At the r2SCAN+rVV10 level, wurtzite Al0.75Sc0.25N with Ca on 4.17% of the cation sites and O on 4.17% of the anion sites (stress-free, one quasi-random Al34Sc12Ca2N46O2 cell) shows a mass density of 3.349 g/cc, an effective frequency of polar phonons polarized perpendicular to c of 610 cm⁻¹ and an effective polar phonon frequency along the c axis of 492 cm⁻¹.
According to rev-vdW-DF2, solid C11H23PSi (SMILES C[Si](C)(C)P1C2CCCC1CCC2) (molecular crystal, space group P21/c, 4 formula units per primitive cell) has a ρ of 1.200 g/cc and a length of the unique-axis lattice vector of 9.382 Å.
According to r2SCAN+rVV10, monoclinic ZrO2, space group P21/c, with Y on 6.25% and Ta on 6.25% of cation sites (stress-free, one quasi-random Zr28Y2Ta2O64 cell) has a mass density of 6.086 g/cc and an ω_eff of the polar phonons of 343 cm⁻¹.
At the DFT-PBEsol level, randomly placed Al vacancies in RuAl [Pm-3m] (6.1 per 100 lattice sites, or 12% of the Al sites) shows a ρ of 8.08 g/cc and a volume dilatation referred to a perfect lattice of as many sites (uncertain by no less than 0.5 percentage points) of -2.9 %.
At the DFT-PBEsol level, randomly placed Sc vacancies in Al3Sc [Pm-3m] (12.0 per 100 lattice sites, or 48% of the Sc sites) shows a ρ of 2.70 g/cc and a volume dilatation referred to a perfect lattice of as many sites (uncertain by no less than 0.5 percentage points) of -5.4 %.
At the r2SCAN+rVV10 level, W:Hf0.5Zr0.5O2, monoclinic P21/c, with W on 12.5% and compensating vacancies on 6.25% of the cation sites (stress-free, one quasi-random Zr14Hf12W4O64 cell) shows a mass density of 7.811 g/cc and an ω_eff of the polar phonons of 344 cm⁻¹.
According to r2SCAN+rVV10, monoclinic (P21/c) Hf0.5Zr0.5O2 with Gd on 6.25% of the cation sites and compensating vacancies on 1.56% of the O sites (clamped to the polar phase's (111) plane at +2% biaxial strain, in its own lowest orientation, one quasi-random Hf15Zr15Gd2O63 cell) has a mass density of 8.180 g/cc and an ω_eff of the polar phonons of 336 cm⁻¹.
According to r2SCAN+rVV10, O-deficient, Ba-doped monoclinic Hf0.5Zr0.5O2 (P21/c), 3.12% of cation sites holding Ba and 1.56% of O sites empty for charge neutrality (clamped to the polar phase's (111) plane at +3% biaxial strain, in its own lowest orientation, one quasi-random Zr16Hf15BaO63 cell) has a mass density of 7.989 g/cc and an ω_eff of the polar phonons of 329 cm⁻¹.
At the r2SCAN+rVV10 level, yttrium-doped wurtzite Al0.83Sc0.17N (2.08% of cation sites) (stress-free, one quasi-random Al39Sc8YN48 cell) shows a mass density of 3.393 g/cc, an effective frequency of polar phonons polarized perpendicular to c of 634 cm⁻¹ and an effective polar phonon frequency along the c axis of 548 cm⁻¹.
According to r2SCAN+rVV10, monoclinic (P21/c) HfO2 with Al on 6.25% of the cation sites, Y on 6.25% of the cation sites and compensating vacancies on 3.12% of the O sites (stress-free, one quasi-random Hf28Al2Y2O62 cell) has a mass density of 9.391 g/cc and an ω_eff of the polar phonons of 341 cm⁻¹.
According to r2SCAN+rVV10, wz-AlN:Mg,Hf with 8.33% Mg and 8.33% Hf as percentages of all cation sites ((0001) film at +2% biaxial strain, one quasi-random Al40Mg4Hf4N48 cell) has a mass density of 3.981 g/cc, an effective frequency of polar phonons polarized perpendicular to c of 615 cm⁻¹ and an effective polar phonon frequency along the c axis of 523 cm⁻¹.
According to r2SCAN+rVV10, wurtzite ZnO with Cd on 8.33% of the cation sites (stress-free, one quasi-random Zn44Cd4O48 cell) has a mass density of 5.894 g/cc, an effective frequency of polar phonons polarized perpendicular to c of 398 cm⁻¹ and an effective polar phonon frequency along the c axis of 375 cm⁻¹.
According to r2SCAN+rVV10, lutetium and niobium co-doped tetragonal-phase ZrO2 (P42/nmc), at 3.12% and 3.12% of cation sites, respectively (stress-free, one quasi-random Zr30LuNbO64 cell) has a mass density of 6.217 g/cc and an ω_eff of the polar phonons of 210 cm⁻¹.
According to rev-vdW-DF2, solid Ga(hmds)(C7H13N)H2 (C7H13N has SMILES C1CN2CCC1CC2) (molecular crystal, space group P21/c, 4 formula units per primitive cell) has a ρ of 1.269 g/cc and a length of the unique-axis lattice vector of 14.575 Å.
At the DFT-PBEsol level, randomly placed P atoms on Si sites in WSi2 [I4/mmm] (5.8 per 100 lattice sites, or 9% of the Si sites) shows a ρ of 9.99 g/cc and a volume dilatation referred to a perfect lattice of as many sites (uncertain by no less than 0.5 percentage points) of -0.1 %.
According to r2SCAN+rVV10, wurtzite-structure BeO (stress-free) has a mass density of 3.044 g/cc, an effective frequency of polar phonons polarized perpendicular to c of 741 cm⁻¹ and an effective polar phonon frequency along the c axis of 701 cm⁻¹.
According to r2SCAN+rVV10, polar orthorhombic (Pca21) HfO2 with Ti on 12.5% of the cation sites (stress-free, one quasi-random Hf28Ti4O64 cell) has a mass density of 9.909 g/cc and an ω_eff of the polar phonons of 292 cm⁻¹.
At the rev-vdW-DF2 level, solid Hf(C5H5)2(Me)Cl (molecular crystal, space group P21/c, 4 formula units per primitive cell, hypothetical packing copied from the Zr analogue, an ordered model of a disordered crystal) shows a ρ of 2.277 g/cc and a length of the unique-axis lattice vector of 11.678 Å.
According to r2SCAN+rVV10, Ga/F co-substituted polar orthorhombic ZrO2, Ga at 6.25% of the cation sublattice and F at 3.12% of the anion sublattice (stress-free, one quasi-random Zr30Ga2O62F2 cell) has a mass density of 5.989 g/cc and an ω_eff of the polar phonons of 299 cm⁻¹.
According to rev-vdW-DF2, solid Zn(C9H7N2)2 (C9H7N2 has SMILES c1ccc(-c2ccc[n-]2)nc1) (molecular crystal, space group P41212, 4 formula units per primitive cell) has a ρ of 1.469 g/cc, a lattice constant a of 8.149 Å and a lattice constant c of 23.953 Å.
According to rev-vdW-DF2, solid Ga(C5H13N3)H3 (C5H13N3 has SMILES CN(C)C(=N)N(C)C) (molecular crystal, space group P21/c, 4 formula units per primitive cell) has a ρ of 1.361 g/cc and a length of the unique-axis lattice vector of 9.748 Å.
At the r2SCAN+rVV10 level, Ti-substituted Hf0.5Zr0.5O2 with the tetragonal P42/nmc structure and an Ti cation fraction of 9.38% (stress-free, one quasi-random Zr15Hf14Ti3O64 cell) (remark: the tetragonal cell is distorted, and is tetragonal only on average) shows a mass density of 7.840 g/cc and an ω_eff of the polar phonons of 214 cm⁻¹.
At the r2SCAN+rVV10 level, wurtzite ZnO with Ti on 4.17% of the cation sites and compensating vacancies on 4.17% of the cation sites (stress-free, one quasi-random Zn44Ti2O48 cell) shows a mass density of 5.520 g/cc, an effective frequency of polar phonons polarized perpendicular to c of 399 cm⁻¹ and an effective polar phonon frequency along the c axis of 357 cm⁻¹.
At the r2SCAN+rVV10 level, polar orthorhombic Hf0.5Zr0.5O2 (space group 29) with cation-site Dy at 18.8% and compensating O vacancies on 4.69% of the O sublattice (stress-free, one quasi-random Hf13Zr13Dy6O61 cell) (remark: the polar phase is strongly distorted; a more distorted form of the stress-free polar phase is lower) shows a mass density of 8.200 g/cc and an ω_eff of the polar phonons of 264 cm⁻¹.